First-principles data

At the r2SCAN+rVV10 on r2SCAN geometries level, one impact of a neutral 50 eV Ar atom on (2×1) O overlayer of 0.5 ML coverage on Mo(110), O in threefold hollows (0° incidence (along the normal), aimed 0.1 Å from the top Mo atom, passing an O 1.1 Å above the top at 1.77 Å and another O 1.1 Å above the top at 1.78 Å, slab temperature 0 K) (remark: not checked against measurements; one trajectory, not a mean) shows a lasting energy change (of the relaxed slab and whatever left it, at rest, over the untouched slab and the free projectile) of 0.90 eV.
According to rev-vdW-DF2, N2H4* → NH2NH* + H* on EtCp-precovered Ir(111) (1.2 EtCp/nm²) (simulation cell of 1.61 nm² in the surface plane) (remark: this method missed its lab check on clean surfaces' barriers; any barrier to entering the layer is left out) has an energy of the transition state relative to the gas-phase reactant of -0.68 eV.
According to r2SCAN+rVV10, the reaction Si-Si + HCl → Si-Cl + H-Si of one molecule with one Si-Si bond in glassy SiO_x at x = 1.5 (Si44O66 structural model) (at one 2.3 Å bond selected for low transition-state energy, attacked Si coordinated by 2 O and 2 Si, leaving Si by 3 O and 1 Si, its other bonds at 107°, 108° and 116° to the breaking bond) (remark: barely checked against measurements; the glass is a bond-switching model; other bonds change too; probably about 0.2 eV too low, to judge by coupled cluster on molecules) has a transition-state energy (relative to the free gas and the empty glass) of 0.70 eV and an activation barrier (from the molecule's lowest state beside the bond) of 1.13 eV.
According to rev-vdW-DF2, Zr(C2H5)Br3 adsorbed on Al-terminated D023-ZrAl3(110) has a net Bader charge on the adsorbate of -1.41 e, a work function change on adsorption (one adsorbate per 1.47 nm²) of -0.04 eV and a highest harmonic wavenumber of the adsorbate of 2997 cm-1.
At the PBEsol on r2SCAN geometries level, dissolved Mn in NbAl3 (niobium trialuminide) (space group I4/mmm, No. 139) (element-rich limits at μi = μi(pure element) or where a vacancy formation energy reaches zero, other compounds neglected) (remark: the same calculation in r2SCAN missed its lab check) shows an equilibrium activation energy of diffusion by Al vacancies, from its most stable site (Nb-rich) of 3.03 eV and an equilibrium activation energy of diffusion by Al vacancies, from its most stable site (Al-rich) of 5.18 eV.
At the rev-vdW-DF2 level, the reaction MoBr* → Mo* + Br* on Si-terminated Mo3Si(110) precovered with 14.8 Si per nm² (simulation cell of 1.35 nm² in the surface plane) (remark: the layer has a lower arrangement that the search missed; the surface itself rearranges; the layer rearranges into a higher form than its reference, and a lower one may exist) shows a Mo-Br distance in the transition state (breaking bond) of 3.57 Å, a magnitude of the transition state's imaginary frequency (rigid slab) of 28 cm-1, a net Bader charge on the adsorbate in the transition state of -0.54 e and a zero-point correction to the forward barrier of 0.00 eV.
At the PBEsol on r2SCAN geometries level, dissolved Os in RuTi (space group Pm-3m, No. 221) (element-rich limits at μi = μi(pure element) or where a vacancy formation energy reaches zero, other compounds neglected) (remark: the same calculation in r2SCAN missed its lab check; may not be converged with the cell's size; this route is in doubt) shows an equilibrium activation energy of diffusion by Ti vacancies, from its most stable site (Ru-rich) of 6.25 eV and an equilibrium activation energy of diffusion by Ti vacancies, from its most stable site (Ti-rich) of 10.78 eV.
According to r2SCAN meta-GGA, an In atom (bonded to 5 O; to 6 O without the defect; 3.18 Å from the defect) at an O vacancy holding two H (charge +2; as one H on metal and a hydroxyl; the missing O was bonded to 3 In and 1 Zn; nearest metals Zn at 1.8 Å, In at 2.2 Å, In at 2.3 Å, In at 2.8 Å and In at 3.0 Å) in a-InZnO (In:Zn = 1:1) (remark: such values missed their lab check, which had only other elements; a learned potential made the glass) has a quadrupole coupling C_Q of ¹¹⁵In of 173 MHz and a field-gradient asymmetry η of 0.83.
At the DFT (PBEsol) level, the band of the Sn-H stretch of SnH bonded to three Si (one mode per cell) at the reacting site before the step H* + H* → H2(g) (at neighbouring atoms of two dimers in one row (Si-H and Sn-H)) on Si(001)(2×1)-H (lateral cell size 2.4 nm²) shows a mean length of the stretching bonds of 1.721 Å.
At the CCSD(T) with measured sublimation enthalpies level, the reaction Pt(CH3)3Cp(g) + 2 CH3CH2OH(g) → Pt(s) + CpH(g) + 2 CH3CHO(g) + 3 CH4(g) shows a reaction enthalpy at 298 K of -1.84 eV.
At the HSE06 on r2SCAN geometries level, an O atom (bonded to 3 In; 3.41 Å from the defect) at an O vacancy holding one H (charge -1; as H on metal; the missing O was bonded to 2 In and 2 Zn; nearest metals Zn at 1.8 Å, Zn at 1.9 Å, In at 2.4 Å, In at 3.1 Å and Zn at 3.5 Å) in a-InGaZnO (In:Ga:Zn = 2:1:3) (remark: such values missed their lab check; a learned potential made the glass; the structure isn't a minimum in HSE06; it may ionize in a larger cell; metals trap two of the electrons, and in HSE06 such forms are almost never as stable as charge +1) shows a quadrupole coupling C_Q of ¹⁷O of 4.89 MHz.
At the RPBE//r2SCAN+rVV10 level, the reaction Cu* + 2 HCl(g) + NH3(g) → Cu vacancy holding 2 H + CuCl2(NH3)(g) at a top Cu atom (originally bonded to 3 O) on clean CuO(111) (lateral cell area of 1.39 nm²) (remark: not checked against measurements; another spin state is close in energy; its electronic state is in doubt; r2SCAN+rVV10 distorts this crystal's cell) shows an overall reaction energy per atom removed of -1.54 eV.
According to r2SCAN+rVV10, a C atom (bonded to H, 2 C and Co) of intact adsorbed CoCp(CO)2 on clean TiN(100) (areal coverage of 0.86 per square nanometer) (remark: partly dissociated, with a bond stretched by over 18%) has a bond length C-H of 1.12 Å, a shortest bond length C-C of 1.42 Å, a longest bond length C-C of 1.43 Å, a bond length C-Co of 2.28 Å and a height above the adsorbate-free surface's top heavy atom of 2.6 Å.
According to vdW-DF2, Ga(CH3)3/TaC(100) (clean surface) (molecularly adsorbed at 0.78 per nm²) (remark: the same calculation in r2SCAN+rVV10 missed its lab check) has an adsorption energy (negative if bound) of -0.61 eV.
At the TASK on r2SCAN+rVV10 geometries level, a shorted capacitor of polar (Pca21) Hf0.5Zr0.5O2 (111) between Re(0001) electrodes (6 cation planes thick, ordered alloy, hcp Re strained to fit the film, abrupt single-domain model, polarization counted from cubic fluorite) (remark: not checked against measurements) shows an out-of-plane electric field in the film (negative if it opposes the polarization) of 1.0 MV/cm.
According to transition-state theory on r2SCAN+rVV10, the reaction In-O + H2 → In-H + H-O of one molecule with one In-O bond in amorphous In2O3 network (for one 2.23 Å In–O linkage taken as typical, its attacked In having 6 bonds to O and its outgoing O bridging 4 In at 101°, 103° and 114° to the linkage) (remark: not checked against measurements; a learned potential made the glass; other bonds change too; may be several orders of magnitude too high; the search is unsure in glasses with a metal; reducing the cations instead may be far more favourable; rough, as the saddle's unstable mode wasn't resolved; no tunnelling or back reaction) has a log10 of the rate constant in s⁻¹ (once the molecule is beside the bond, 25 °C) of 2.8 and a log10 of the rate per bond in s⁻¹ (in equilibrium with the gas at 1 bar, 25 °C) of -25.7.
According to HSE06 on r2SCAN+rVV10 geometries, a free-standing (101) film of 6 cation layers cut from polar orthorhombic (Pca21) Hf0.5Zr0.5O2 (polar axis c, Hf and Zr in alternate planes, with 1 × (OH⁻ added on the positive face and H⁺ added on the negative face) per 37 Å² cell) (remark: not checked against measurements; the bare film is only metastable; sensitive to the arrangement of H) has a change in ionisation energy from the bare film (from the bulk band edge, mean of both faces) of -0.78 eV.
According to r2SCAN+rVV10, a bilayer of H-WSeTe (Se-W-Te from the bottom) on H-WSeTe (Te-W-Se from the bottom) with its upper layer shifted 7/12 of the cell's long diagonal from AbA AcA stacking (sites lettered from the bottom, anions in capitals, AbA BaB is at 1/3) (remark: not checked against measurements) has an energy relative to AbA BaB stacking of 20.55 meV per unit cell and an interlayer spacing between the facing atomic planes of 3.303 Å.
According to r2SCAN on HSE06 geometries, Ti incorporated on the Mg sublattice adjacent to Na incorporated on the Mg sublattice in rock-salt magnesia (charge -1, spin 1, about C2v symmetry, nucleus: O with 6 Mg at 2.10 to 2.11 Å, 4.72 Å from the atom with the most spin, mean of 4 alike) (remark: in a test radical the isotropic part was over 25% off the all-electron value) has an isotropic ¹⁷O hyperfine coupling a of -0.45 MHz and an axial ¹⁷O hyperfine coupling b (A∥ = a + 2b) of -0.13 MHz.
According to PBEsol on HSE06 geometries, La incorporated on the Hf sublattice in polar orthorhombic hafnia (space group Pca21, No. 29) (charge state +2, total spin 3/2, approximate point group C1) (remark: a lower, rearranged state exists; the ground state is unsure; the defect's images may have set the spin's place; the electron may be partly the host's own) has a net spin on all the Hf atoms of -0.07 electrons, a net spin on all the La atoms of 0.05 electrons and a net spin on all the O atoms of 3.01 electrons.
At the r2SCAN+rVV10 level, antipolar orthorhombic (Pbca) ZrO2 with Lu on 6.25% of the cation sites and compensating vacancies on 1.56% of the O sites (clamped to the polar phase's (111) plane at -2% biaxial strain, in its own lowest orientation, one quasi-random Zr30Lu2O63 cell) shows a volume per cation site of 33.19 Å³ and a mean in-plane stress (positive if tensile) of -7.6 GPa.
At the r2SCAN+rVV10 level, initially bare rutile SnO2(110), after adsorbing 1.6 HBr per nm² (1.29 nm² cell) (remark: sensitive to the slab's thickness) shows a mean Bader charge before the modification (surface Sn bonded to 1 Br of the added atoms) of 2.53 e, a mean Bader charge after the modification (surface Sn bonded to 1 Br of the added atoms) of 2.47 e, a mean length of the intact back bonds to O before the modification (surface Sn bonded to 1 Br of the added atoms) of 2.035 Å and a mean length of the intact back bonds to O after the modification (surface Sn bonded to 1 Br of the added atoms) of 2.086 Å.
According to LAK on r2SCAN geometries, a Ga atom (bonded to 4 O at 1.80 to 1.91 Å) in a-GaZnO (Ga:Zn = 1:1) (sample 8, generated by quenching, no defect introduced) (remark: such values missed their lab check; a learned potential made the glass) has a quadrupole coupling C_Q of ⁷¹Ga of 17.8 MHz.
At the HSE06 hybrid DFT level, an Y-site vacancy adjacent to Si incorporated on the Y sublattice in cubic yttria (charge -1, spin 1/2, on the Y site with 6 O at a mean 2.28 Å and the Y site with 6 O at a mean 2.28 Å, about C1 symmetry, nucleus: O with 1 Si at 1.68 Å and 3 Y at 2.53 to 2.87 Å, 2.72 Å from the atom with the most spin) (remark: this charge is never the stable one) shows a net p spin on the atom (in its PAW sphere) of 0.047 electrons.
At the rev-vdW-DF2 level, CH3OH* → CH2OH* + H* on EtCp-precovered Rh(211) (1.7 EtCp/nm²) (simulation cell of 1.78 nm² in the surface plane) shows a C-H distance in the transition state (breaking bond) of 1.44 Å, a magnitude of the transition state's imaginary frequency (rigid slab) of 828 cm-1, a net Bader charge on the adsorbate in the transition state of -0.05 e and a zero-point correction to the forward barrier of -0.16 eV.
According to r2SCAN meta-GGA, ScN (scandium mononitride) (space group Fm-3m, No. 225) (under (001)[110] shear, all other stress components relaxed) (remark: this method missed its lab check; in r2SCAN an instability sets in before the peak) has an ideal shear strength (first peak of the true stress) of 29.9 GPa and a ratio of the ideal strength to the shear modulus of 0.166.
At the r2SCAN+rVV10 with HSE06 band edges level, K incorporated on the Ga sublattice in AlGaSb2 (space group P-4m2, No. 115) (chemically ordered alloy) (remark: a further charge may be stable; a charge may not be stable) shows a highest stable charge of 0.00 e.
According to HSE06 hybrid DFT, a Si vacancy with added 3 H near the interface of HfO2/SiO2 on Si(001) (d = 3.0 Å into Si, interface 1: upper Si(001)/SiO2) (remark: one site in one model; shallow levels aren't counted) has a stable charge with the Fermi level at the VBM of Si of 1 e and a stable charge with the Fermi level at the CBM of Si of -1 e.
According to r2SCAN+rVV10, a Xe atom (no bond to the surface) of reacted XeF2 (split into Xe (with no bond to the surface) and 2 × F (on Ge)) on 2×1-reconstructed Ge(100) slab with both atoms of every dimer singly H-terminated (areal coverage of 0.78 per square nanometer) (remark: other products may be lower) has a height above the adsorbate-free surface's top heavy atom of 3.1 Å.
According to PBE0-D3(BJ)//ωB97X-D3(BJ), the reactant complex of the gas-phase ligand exchange Rh(hfac)(CO)2 + AlH(CH3)2 → RhH(CO)2 + Al(hfac)(CH3)2 (singlet; hfac: hexafluoroacetylacetonate) (remark: not checked against measurements) has an enthalpy at 298 K relative to the separated reactants of -83.3 kJ/mol.
According to LAK on r2SCAN geometries, a Zn atom (bonded to 5 O at 1.98 to 2.21 Å) in a-InZnO (In:Zn = 1:2) (sample 6, generated by quenching, no defect introduced) (remark: such values missed their lab check; a learned potential made the glass) has a quadrupole coupling C_Q of ⁶⁷Zn of 12.7 MHz.
According to r2SCAN+rVV10//rev-vdW-DF2, solid Ti(C11H19N2)3(C4H6N3) (C11H19N2 has SMILES CC(C)(C)c1cc(C(C)(C)C)[n-]n1, C4H6N3 has SMILES Cc1n[n-]c(C)n1) (molecular crystal, space group P21/c, 4 formula units per primitive cell, an ordered model of a disordered crystal) (remark: the same calculation in rev-vdW-DF2 missed its lab check on differences between like compounds) has a static sublimation energy (no vibrations) of 194.7 kJ/mol and a sublimation enthalpy at 298 K (estimated as the static energy minus 2RT) of 189.7 kJ/mol.